Simulation summary

With PET-OMat-S (machine-learned potential), we obtain for Ca4SbCl5 (space group Immm) a softest optical mode frequency at q = 0 (negative if unstable) of 25.48 cm⁻¹.

With HISS, we obtain for WIrNiSi3 (space group Pmm2) a DOS near E_F (about ±0.4 eV) of 0.393 states/eV per atom.

With r2SCAN+D3(BJ)-ATM, we obtain for VTiSiC3 (space group P3m1) (at a pressure of 6 GPa) a DOS near E_F (about ±0.2 eV) of 0.388 states/eV per atom.

With HSE06, we obtain for RbLiH2I4 (space group I222) a calculated lowest direct band-gap energy E_dir of 4.701 eV and a m_h* (harmonic average over directions) of 0.820 m0.